Calculated properties

crystal  space group  case  theory  remark  formation energy [eV/atom]
PdAuSn8  C222  1 + 1 superlattice  mBEEF  doubtful: it includes the strain energy of another functional's geometry  -0.16
Ca<sub>6</sub>SnGeO<sub>2</sub>  P4/mmm  1 + 1 superlattice  r²SCAN  -  -1.78